[r²SCAN+rVV10] (0 0 1)-oriented CsGa6Sb7 surface in P21: γ_surf = 0.24 J m-2
[r2SCAN meta-GGA] (2 1 0)-oriented CsAuSi2Br6 surface in Pa-3: γ_surf = 0.08 J m-2
[r²SCAN+rVV10] CsDySb2Te5 in Pnma, (101) surface: γ_surf = 0.37 J m-2
[r2SCAN meta-GGA] (10-11)-oriented hcp Co surface in P63/mmc: γ_surf = 2.46 J m-2; vs experimental value: Co (β (HCP), P63/mmc): mean surface energy = 2.1 J/m²
[r2SCAN meta-GGA] SiO2 in P-421m, (101) surface: γ_surf = 0.87 J m-2; vs experimental value: SiO2 (phase not stated): mean surface energy = 0.287 J/m² (surface free energy in vacuo)
[r2SCAN meta-GGA] (1 0 0)-oriented Cu2SiO3 surface in Cmc21: γ_surf = 0.56 J m-2
[r²SCAN+rVV10] (0 0 1)-oriented SO2Cl2 surface in Fdd2 (remark: may be polar): γ_surf = 0.21 J m-2
[r2SCAN meta-GGA] MnFeSi2 in P21, (011) surface: γ_surf = 1.87 J m-2
[r2SCAN meta-GGA] (1 0 2)-oriented G-La2Si2O7 surface in P21/c: γ_surf = 0.99 J m-2
[r2SCAN meta-GGA] (0 1 0)-oriented YTaIr2Sb2 surface in Pmn21: γ_surf = 1.37 J m-2
[r2SCAN meta-GGA] (0001)-oriented CaInO2 surface in R-3m (remark: perhaps lowered by a distortion): γ_surf = 0.16 J m-2
[r2SCAN meta-GGA] downeyite (SeO2), (4 0 1) surface plane (remark: perhaps lowered by a distortion): γ_surf = 0.32 J m-2